{"formula": "Cd3SSeTe(100) slab", "sg": "Imm2, #44", "case": "thickness t = 4.4 Å", "xc": "r2SCAN", "conduction band minimum below the vacuum level [eV]": 3.59}
{"formula": "WMo2S6", "case": "Cr substituting for W in a sheet, 1 in 4", "xc": "WC", "conduction band minimum below the vacuum level [eV]": 4.42}
{"formula": "Br4HgPb2(001) slab", "sg": "C2/m, #12", "case": "thickness t = 21.7 Å", "xc": "PBEsol", "conduction band minimum below the vacuum level [eV]": 4.66}
{"formula": "As2Be2LiNa(11-20) slab", "sg": "P-3m1, #164", "case": "thickness t = 3.8 Å", "xc": "PBEsol", "conduction band minimum below the vacuum level [eV]": 2.49}